Within PBE+D3, ordered GaTe₀.₅Se₀.₅ (P3m1, trigonal) is found to have a formation energy of -0.53 eV per atom.
GaAlIn₆As₄Sb₄ (Pm, monoclinic) was studied in AM05 (remark: doubtful: it includes the strain energy of another functional's geometry), where its formation energy equals -0.14 eV per atom.
Within DFT-LDA, SbAsTa2O8 (P1) (remark: doubtful: it includes the strain energy of another functional's geometry) is found to have a formation energy of -2.45 eV per atom.
Al₄Ni₃ (C2/m, monoclinic) was studied in SevenNet-l3i5 (machine-learned potential), where its formation energy equals -0.48 eV per atom.